First-principles data

HSE06 on r2SCAN geometries gives an In atom (bonded to 5 O at 2.08 to 2.27 Å) in amorphous In-Ga-Zn oxide (In:Ga:Zn = 1:4:1) (defect-free, quenched sample 5) (remark: such values missed their lab check, which had only other elements; a learned potential made the glass; the sign means little, as η is near 1) a C_Q(¹¹⁵In) of -172 MHz.
r2SCAN on r2SCAN+rVV10 geometries gives a surface O atom (bonded to 2 Si, and to Mo of the adsorbate; 2.0 Å below the adsorbate-free surface's top heavy atom) beside reacted Mo(NMe2)4 (inserted into a surface Si-O bond) on amorphous SiO2 with 4.1 F per nm² (coverage 0.69 per nm²) (remark: one small patch, and a learned potential made the glass; the surface is metastable, as it has a lower form; other products may be lower) a ground-state Bader charge of O of -1.62 e and an O Bader charge (core-hole state, incl. hole charge) of -0.94 e.
CCSD(T)//ωB97X-D3(BJ) predicts that the gas-phase dissociative ionization e⁻ + InMe2(NC4H8) → InMe2⁺ + NC4H8 + 2 e⁻ (ligand: pyrrolidino) (remark: not checked against measurements) has a thermodynamic energy threshold E_thr at 0 K of 8.63 eV.
r2SCAN+rVV10 predicts that polar orthorhombic (Pca21) HfO2 with Al on 6.25% of the cation sites and Ta on 6.25% of the cation sites ((001) film at -2% biaxial strain, one quasi-random Hf28Al2Ta2O64 cell, uniform polarization reversal through the tetragonal structure) has a transition-state cell volume normalised by the number of cation sites of 31.88 Å^3 and a theoretical band-gap energy (at the transition state) of 4.34 eV.
DFT-PBEsol predicts that the band of the rock of CH3 bonded to Si (mixed with the antisymmetric Si-C stretch of CH3 bonded to Si; the 2nd highest in wavenumber of 3 such; 2 modes per cell) at the reacting site after the step Si-H* + SiMe3(NMe2) → Si-SiMe3* + HNMe2 on Si0.5Ge0.5(100)-(2×1), with one H on each dimer atom (1.2 nm² cell) (remark: not checked against measurements; one random arrangement of the alloy; the product may have lower forms) has an infrared band strength per cell for out-of-plane polarisation of 0.6 km/mol.
rev-vdW-DF2 predicts that AlH3(N(CH3)3) adsorbed on Al-terminated Al3Ta(110) precovered with 15.1 F per nm² (supercell area of 1.4 nm²) (remark: the surface itself rearranges; the layer rearranges into a lower form than its reference; an adsorbed state may be short-lived; the layer has a lower arrangement that the search missed; the search may have missed a lower arrangement of the layer; may include a further rebuilding of the surface) has a shortest H–Al bond length between adsorbate and surface of 1.78 Å, a d(Al–N) in the adsorbate of 2.13 Å, a longest carbon-nitrogen bond length in the adsorbate of 1.49 Å and a longest aluminum-hydrogen bond length in the adsorbate of 1.68 Å.
DFT-HSE06 gives the nitrogen-zinc pair (N(O)–Zn(Ga)) in monoclinic gallium sesquioxide (charge +2, spin 1, on the Ga site with 4 O at a mean 1.84 Å and the O site with 3 Ga at a mean 1.91 Å, about C1 symmetry, nucleus: Zn with 3 O at 1.85 to 1.91 Å and 1 N at 2.20 Å, part of the defect, 2.2 Å from the atom with the most spin) (remark: the ground state is unsure; the isotropic part lacks core polarization) a ⁶⁷Zn HFC tensor eigenvalue of least magnitude of -0.44 MHz, an intermediate-magnitude principal value of the ⁶⁷Zn hyperfine tensor of -8.15 MHz and a ⁶⁷Zn principal hyperfine coupling constant (largest in magnitude) of -9.44 MHz.
ωB97M-V/C-PCM//B3LYP-D4 with no outer waters and a literature proton hydration energy predicts that the aqueous one-electron couple [TiCl(OH)4]⁻ + e⁻ ⇌ [TiCl(OH)4]²⁻ (remark: the same calculation in ωB97M-V/SMD missed its lab check) has a standard potential E° vs. SHE of -1.34 V.
rev-vdW-DF2 gives CH2CC(O)O/Ir(100) (remark: this method missed its lab check) a ΔE_form with CH4, H2O and H2 gases as the energy reference of 3.13 eV.
DFT (LDA) predicts that Pca2₁ Hf0.75Zr0.25O2 with 3.12% Ge on the cation sites (unstressed, disorder represented by a single Hf23Zr8GeO64 quasirandom cell) (remark: not checked against measurements) has an a-axis lattice parameter of 5.197 Å, a unit-cell dimension along the b axis of 4.978 Å and a c of 5.001 Å.
r2SCAN+rVV10//rev-vdW-DF2 gives SiCl3N(C(CH3)(NCH3))(CH3) on the Ni/Si-terminated (010) surface of NiSi (axes b < a < c) (remark: the same calculation in rev-vdW-DF2 missed its lab check; a lower, chelated state may have been missed) an adsorption energy (negative values indicate binding) of -2.00 eV and a formation energy, gas references CH4, NH3, SiH4, HCl and H2 of -0.07 eV.
PBEsol + non-self-consistent spin-orbit coupling on rescaled r2SCAN geometries gives a suspended (100)-oriented film, 0.92 nm in thickness, of Mo3Si (trimolybdenum silicide) (Pm-3n) (7-layer slab, Mo/Si-terminated on both sides, transport along the lower-conductivity in-plane <100> direction at 300 K) (remark: not checked against measurements) a ballistic conductance divided by width (Gb/W) of 8.37 G₀/nm, a Sharvin conductance per unit area of 0.712 ×10¹⁵ S/m², a ballistic conductance per unit area normalised by its bulk value of 0.885 and an electrical conductivity normalized to the bulk value for the same constant relaxation time of 0.567.
PBE0-D3(BJ)/SMD//B3LYP-D4 with no outer waters predicts that the aqueous conversion of [Sc(C2HO4)(H2O)5]²⁺ (distorted pentagonal bipyramidal, singlet, ligand bound by 2 carboxyl O, protonated at carboxyl O) to [Sc(C2HO4)(H2O)6]²⁺ (square antiprismatic, singlet, ligand bound by 2 carboxyl O, protonated at carboxyl O) (balanced by liquid water; ligand, in any protonation state: oxalate) (remark: not checked against measurements) has a ΔG°(25 °C) of 15.5 kJ/mol.
r2SCAN+rVV10 predicts that AlMe2(OiPr) adsorbed on aminated monoclinic HfO2(001), with 3.8 bridging NH2 and 3.8 bridging OH per nm² (0.95 intact molecules per nm²) (remark: not checked against measurements; counts from the monomer, though the vapour can be largely dimers; the surface is metastable, as it has a lower form) has an E_ads (negative for stable adsorption) of -2.46 eV.
r2SCAN ΔSCF on r2SCAN+rVV10 geometries gives a Br atom (in BrSi; bonded to Si) of reacted SiBr4 (split into BrSi (on Co) and 3 × Br (on Co)) on pristine Co(0001) (1.19 nm⁻² coverage) (remark: not checked against measurements; other products may be lower) a BE(Br 3d5/2) + Φ(adsorbate-free surface) − BE(Br 3d5/2, Br bonded to Si in SiBr4 gas) of -2.20 eV, a Br 3d5/2 BE shift, initial-state part (adsorbate-free surface WF added, reference: Br bonded to Si in gas-phase SiBr4) of 0.17 eV and a Br 3d5/2 BE shift due to final-state effects, referenced to Br bound to Si in SiBr4 vapor (WF of the adsorbate-free surface added to the BE) of -2.37 eV.
HSE06 on r2SCAN geometries gives a Ga atom (bonded to 4 O at 1.80 to 1.90 Å) in amorphous phase of In-Ga-Zn-O with 2:1:2 cation stoichiometry (non-defective cell, melt-quench realization 5) (remark: such values missed their lab check; a learned potential made the glass) a ⁷¹Ga NMR quadrupolar coupling parameter C_Q of -19.4 MHz.
HISS predicts that N_O near the a-SiO2/a-InGaZnO4 interface (d = 5.5 Å from interface 1 into a-SiO2, local coordination 2 × Si) (remark: one site in one model; not converged with the cell's size; the same calculation in HSE06 missed its lab check) has an effective U for charge state +1 of -0.96 eV.
DLPNO-CCSD(T)/CBS//B3LYP-D4 plus ωB97M-V/SMD solvation predicts that the aqueous oxidation of the Si-Ge bond of SiH2(GeH3)-GeH3 (a cluster model of SiGe) by HO2⁻ (1 further explicit water, etchant at 1 mol/L, multistep oxidation) (remark: this method missed its lab check; the change with temperature is unreliable; with so few waters the barrier may be far off; ωB97M-V's barriers for Ge and SiGe are far above those from measured etch rates) has a log10 of the reaction rate per bond in 1/s from the Eyring equation at 80 °C with 1 M etchant of 6.1.
HSE06 on r2SCAN geometries gives an O atom (bonded to 1 In and 2 Ga; 3.09 Å from the defect) at an O vacancy holding two H (charge +2; as one H on metal and a hydroxyl; the missing O was bonded to 2 In and 1 Ga; nearest metals Ga at 1.9 Å, In at 2.7 Å, Ga at 3.0 Å, Ga at 3.2 Å and In at 3.4 Å) in a-In-Ga-O (cation ratio In:Ga = 1:2) (remark: such values missed their lab check; a learned potential made the glass) a ¹⁷O QCC (C_Q) of -3.65 MHz.
RPBE on rescaled rev-vdW-DF2 geometries gives near-surface diffusion of atomic F into the W(110) slab (1.8 × 10¹⁴ F atoms/cm², migration from the most favorable site no deeper than 2.15 Å to the most favorable one 2.15–4.3 Å deep) (remark: not checked against measurements; not the effective barrier, as the route passes a lower minimum that would trap the atom) an ETS − EIS without zero-point energy of 1.47 eV.
rev-vdW-DF2 predicts that the reaction Al(CH3CH(CH2)CH3)(dmap)* → Al(dmap)* + CH3CH(CH2)CH3* on Al/Cu-terminated η2-CuAl(001) (axes b < c < a) (dmap: 1-dimethylamino-2-propoxide) has a breaking Al-C bond distance at the TS of 2.79 Å, an absolute value of the transition-state imaginary frequency, frozen slab of 40 cm-1, a net Bader charge on the adsorbate in the activated complex of -0.22 e and a zero-point energy contribution to the forward activation barrier of -0.04 eV.
RPBE on rescaled r2SCAN geometries gives a suspended (101)-oriented film, 1.12 nm in thickness, of CuAl2 (copper dialuminide) (I4/mcm) (18 atomic layers, Al termination top and bottom, bulk-truncated d12(Al–Cu) = 0.34 Å, ordered F adatoms (4.3 nm⁻²) on the top face only, 300 K, I ∥ [1-1-1]) (remark: not checked against measurements; for the clean film: partly reconstructed from the ideal cut) a ballistic conductance relative to the clean film along the same crystal direction of 0.834.
DFT-HSE06 predicts that the lanthanum-lanthanum pair (La(Hf)–La(Zr)) in ordered Hf0.5Zr0.5O2 (Pc) (polar orthorhombic phase, Hf and Zr in alternate (001) planes, charge -1, spin 1/2, about C1 symmetry, nucleus: La with 8 O at 2.22 to 3.00 Å, part of the defect, 6.36 Å from the atom with the most spin) (remark: this charge is never the stable one; the defect's images may have set the spin's place; the isotropic part lacks core polarization) has a smallest-magnitude principal value of the ¹³⁹La hyperfine tensor of -0.36 MHz, a principal ¹³⁹La hyperfine coupling of second-largest magnitude of -0.56 MHz and a principal ¹³⁹La hyperfine coupling of largest magnitude of -0.70 MHz.
RPBE gives the Nb vacancy on Nb/Si-terminated C40 NbSi2(11-20) (ideal cut, lowest-energy termination) (remark: not checked against measurements; this ideal face wouldn't be stable in equilibrium) an E_f^eff at 300 °C (relative to stoichiometric bulk) of 0.31 eV.
RPBE predicts that Ti diffusion along the coincidence interface of Ru(0001) with O-terminated α-quartz SiO2(0001) (13:4 supercell match, relative rotation 13.9°, with the strain (-0.9% and -0.9%) applied to SiO2) (remark: the same calculation in r2SCAN missed its lab check; an idealized interface) has a substitutional Ti energy relative to the most stable Ti site there of 0.66 eV.
DFT-PBEsol gives silicon at the coincidence-lattice interface of iridium (111) with the aluminum-terminated (0001) face of α-phase Al2O3 (Γ = 1/0.77 atoms/nm², 3:1 interface supercell, twisted by 30°, Al2O3 lattice strained -1.1% and -1.1%) (remark: not checked against measurements; an idealized interface, with no sites tried inside the Al2O3; the cell's two interfaces act on each other across the thin layer) a solute segregation energy to the lowest-energy site from a substitutional site in bulk Ir (negative if bound) of -1.48 eV.
DFT-r2SCAN predicts that the indium-sulfur pair (In(Si)–S(Si)) in diamond cubic elemental silicon (Fd-3m) (lowest-energy configuration for each charge state) has an ε(1+/0) − Ev of 0.61 eV, a rate of change with pressure of ET − EV for the (+1/0) level of -5 meV/GPa and a ∂(E_CBM − ε(+1/0))/∂P of -13 meV/GPa.
r2SCAN+rVV10 predicts that a C atom (bonded to 3 H and C) of intact adsorbed acetic acid on hydroxylated α-Al2O3(1-102), with 4.1 terminal OH and 4.1 bridging OH per nm² (coverage 0.82 per nm²) (remark: a bond of the surface opens) has an internuclear distance of the carbon-hydrogen bond of 1.09 Å, a bond length d(C-C) of 1.52 Å and a vertical position with respect to the top non-H surface atom prior to adsorption of 1.1 Å.
RPBE//r2SCAN+rVV10 gives the removal of one surface atom as H2O(g) on hexagonal La2O3(0001) dosed from the pristine state to 3.3 adsorbed HF per nm² (1.20 nm² supercell) (remark: not checked against measurements; a rebuilt layer, which a real surface needn't reach; an upper bound) an energy cost of removal at the easiest site found, with any ligands abstracted from the surface of 1.85 eV.
binary-encounter-Bethe (BEB) theory on G0W0 levels//ωB97X-D3(BJ) predicts that gaseous SiMe3(CH2Ph) (name: (benzyl)trimethylsilane) (remark: not checked against measurements) has an electron energy at the peak of the ionisation cross section of 70 eV.
HSE06-D3(BJ)//r2SCAN+rVV10 predicts that the reaction Mg(acnac)* + Cl* + Hacnac(g) → Mg(acnac)2* + HCl(g) (acnac = 4-iminopent-2-en-2-olate) at a top Mg atom (originally bonded to 5 Cl) on (10-14) facet of MgCl2 (1.56 nm² supercell) (remark: not checked against measurements) has a reaction energy of the ligand's uptake of 0.24 eV.
transition-state theory on r2SCAN+rVV10 predicts that the reaction PH3(g) + CH3* → PH2* + CH4(g) (exchange with a surface group; the molecule's H atom bonds to the surface group's C atom, and the rest of the molecule stays on the surface) at a surface Ga atom on otherwise clean A-face GaAs(111) in the 2×2 reconstruction (As-H at a neighbouring site, 1.66 nm² periodic surface cell) (remark: not checked against measurements) has a decadic logarithm of the rate per available site in 1/s, from the gas phase over the barrier, at 1 Torr and 400 °C of -1.7, a decadic logarithm of the rate per available site in 1/s, from the gas phase over the barrier, at 1 Torr and 550 °C of -1.0, a decadic logarithm of the rate per available site in 1/s, from the gas phase over the barrier, at 1 Torr and 700 °C of -0.5, a lg(k/s⁻¹), adsorbed state → TS, at 400 °C of 3.9, a lg(k/s⁻¹), adsorbed state → TS, at 550 °C of 5.3 and a lg(k/s⁻¹), adsorbed state → TS, at 700 °C of 6.3.